Crystal, Case, Method, Remark, "ETS − EIS, with the adsorbed state as initial state (IS) [eV]", ETS relative to the separated reactants [eV]
"SiOCH, modeled as methylated amorphous SiO2 with 2.8 Si-CH3 and 1.4 OH per nm²", "reaction APTES → C9H22NO3Si* + H* (by N-H scission, opening one of the surface's Si-O bonds; APTES = (3-aminopropyl)triethoxysilane), 1.45 nm² cell", optB88-vdW//r2SCAN+rVV10, r2SCAN+rVV10 missed its lab check on barriers; one patch of a glass that a learned potential made; the slab may have a lower form, 1.35, -0.31